DFT results

r²SCAN run on NaNpMo2O8 (space group No. 82) finished: magnitude of the spin contribution to the neptunium magnetic moment in the presence of SOC = 3.23 μB
r²SCAN run on SrPaNb2O8 (space group No. 82) finished: magnitude of the spin contribution to the protactinium magnetic moment in the presence of SOC = 0.72 μB
r²SCAN run on NaIrAsO6 (space group No. 163) finished: magnitude of the spin contribution to the iridium magnetic moment in the presence of SOC = 0.93 μB, magnitude of the spin contribution to the oxygen magnetic moment in the presence of SOC = 0.16 μB
r2SCAN+U run on TlCoF5 (space group No. 15) finished: magnitude of the spin contribution to the cobalt magnetic moment in the presence of SOC = 2.62 μB
r2SCAN+U run on Na2PbUF8 (space group No. 47) finished: magnitude of the spin contribution to the uranium magnetic moment in the presence of SOC = 1.60 μB
r2SCAN+U run on NaBa3NpO6 (space group No. 167) finished: magnitude of the spin contribution to the neptunium magnetic moment in the presence of SOC = 1.75 μB, total spin magnetic moment with spin-orbit coupling = 1.91 μB per formula unit
r2SCAN+U run on Na2LiNpO4 (space group No. 10) finished: magnitude of the spin contribution to the neptunium magnetic moment in the presence of SOC = 1.61 μB, total spin magnetic moment with spin-orbit coupling = 1.90 μB per formula unit
r²SCAN run on NaVIO6 (space group P312) finished: magnitude of the spin contribution to the vanadium magnetic moment in the presence of SOC = 0.72 μB